amorphous SiO2 with 4.1 OH per nm², reaction O-H* + MoO2Cl2 → O-MoO2Cl* + HCl at a full inhibitor layer of (3-aminopropyl)triethoxysilane (bound by APTES + H* → SiC7H18NO2* + C2H6O; 1.4 per nm²), 1.45 nm² cell, gas at 10 Pa | transition-state theory on rev-vdW-DF2//r2SCAN+rVV10 (remark: not checked against measurements; an unconfirmed saddle; one patch of a glass that a learned potential made; the slab has a lower form; with estimated vibrations) | Arrhenius E_a of the reaction from the adsorbed state at 400 °C 1.14 eV | log10(k/s⁻¹) from the adsorbed state at 400 °C 4.7 | lg(k_rev/s⁻¹), T = 400 °C 12.2 | log10 of the reaction probability at 400 °C -8.0